First-principles data

crystal; symmetry; theory; magnetic moment per atom [μB/atom]
TcTlO4; I41/a; DFT (r2SCAN); 0.00